Computed values

Calculations on orthorhombic CuGeO₃ [Pmma, no. 51] with DFT-LDA (remark: not the ground state) yield a magnetic moment per atom of 0.11 μB/atom. Calculations on Ti₃Mg₅ [Pmmm, no. 47] with HSE (remark: doubtful: it relaxed to a cell whose proportions differ from the given one's by over 8%) yield a magnetic moment per atom of 0.50 μB/atom. With mBEEF, we obtain for NbNi [P4/mmm, no. 123] (in the NbPt lattice) a magnetic moment per atom of 0.14 μB/atom. Experiment gives unstrained Mn2CoAl (inverse Heusler, F-43m) a saturation moment per atom of 0.5 μB. Calculations on Mn₂CoAl [F4̄3m, no. 216] (+4.5% shear deformation between [110] and [001]) with TASK (remark: doubtful: the run may have ended in a false, metastable or unconverged electronic or spin state) yield a magnetic moment per atom of 2.04 μB/atom.